DFT results

Within r²SCAN, SrRu₄O₈ (I4/m, no. 87) is found to have a D_calc of 7.32 g/cm3, a cohesive energy E_c of 5.26 eV/atom and a density of states at the Fermi level of 0.393 per eV per atom. Within r²SCAN, GdMgCu₂ (Fm3̄m, no. 225) is found to have a D_calc of 6.95 g/cm3, an energy above the lowest-energy combination of other phases of 46 meV atom⁻¹, a cohesive energy E_c of 3.52 eV/atom and a density of states at the Fermi level of 0.60 per eV per atom. Na₂NiCoO₄ (P2/m, no. 10) was studied in r²SCAN (remark: the magnetic order is undecided), where its net magnetization equals 0.12 Bohr magnetons per atom. Within r²SCAN, YRhIn (Pnma) is found to have a D_calc of 8.04 g/cm3, a cohesive energy E_c of 4.83 eV/atom and a density of states at the Fermi level of 0.50 per eV per atom.